HSE06 run on tetragonal LaAg2Si2(100) surface in No. 139, slab thickness = 4.3 Å finished: near-Fermi-level density of states (DOS, window half-width ≈ 0.2 eV) = 0.364 states/eV per atom
r²SCAN+SOC run on tetragonal Fe2PtB2 in No. 127 finished: net magnetization = 1.08 μB/atom